{"formula": "Ca5Mo2N7", "sg": "P-1", "case": "electrons", "xc": "r²SCAN + spin-orbit coupling", "S (600 K, doping 1e+18 cm⁻³) [μV/K]": -703, "S (600 K, doping 1e+19 cm⁻³) [μV/K]": -505, "S (600 K, doping 1e+20 cm⁻³) [μV/K]": -308, "S (600 K, doping 1e+21 cm⁻³) [μV/K]": -122}
{"formula": "K3Y(BO3)2", "sg": "Pnnm", "case": "free carriers (electrons)", "xc": "HSE06 + spin-orbit coupling", "S (600 K, doping 1e+18 cm⁻³) [μV/K]": -510, "S (600 K, doping 1e+19 cm⁻³) [μV/K]": -314, "S (600 K, doping 1e+20 cm⁻³) [μV/K]": -136}
{"formula": "HfZrO4", "sg": "P-1", "case": "p-type conduction", "xc": "HSE06 + spin-orbit coupling", "S (600 K, doping 1e+18 cm⁻³) [μV/K]": 749, "S (600 K, doping 1e+19 cm⁻³) [μV/K]": 551, "S (600 K, doping 1e+20 cm⁻³) [μV/K]": 353, "S (600 K, doping 1e+21 cm⁻³) [μV/K]": 157}
{"formula": "ScOF", "sg": "P21/c", "case": "p-type conduction", "xc": "r²SCAN + spin-orbit coupling", "S (600 K, doping 1e+18 cm⁻³) [μV/K]": 833, "S (600 K, doping 1e+19 cm⁻³) [μV/K]": 634, "S (600 K, doping 1e+20 cm⁻³) [μV/K]": 436, "S (600 K, doping 1e+21 cm⁻³) [μV/K]": 239}